Simulation summary

## Zn solute at the Σ9 (114)[1-10] STGB in fcc Rh, with 0.82 solute atoms per square nanometre
r²SCAN results
remark: this method missed its lab check
energy change on moving the solute from its most stable bulk Rh site to the most stable segregation site (negative if bound): -0.28 eV